Simulation summary

[r²SCAN] monoclinic HfO2 in P21/c, Mg on Hf's site next to interstitial Cu, charge -3 (remark: such values missed their lab check): initial-state ΔE_B(O 1s) w.r.t. perfect crystal (one atom at r = 3.1 Å from defect center, higher-valued of 2 site types at this r) = -0.48 eV, oxygen 1s initial-state core-level shift (CLS) in binding energy with respect to the pristine crystal, for the one atom with the lower value among 2 inequivalent types 3.2 Å from the center of the defect = -0.94 eV, initial-state ΔE_B(O 1s) w.r.t. perfect crystal (one atom at r = 3.2 Å from defect center, higher-valued of 2 site types at this r) = -0.48 eV, defect-induced change in the 1s binding energy of one oxygen atom 3.3 Å from the center of the defect (initial-state model, relative to the perfect crystal) = -0.55 eV, defect-induced change in the 1s binding energy of one oxygen atom 3.7 Å from the center of the defect (initial-state model, relative to the perfect crystal) = -0.66 eV, defect-induced change in the 1s binding energy of one oxygen atom 4.1 Å from the center of the defect (initial-state model, relative to the perfect crystal) = -0.81 eV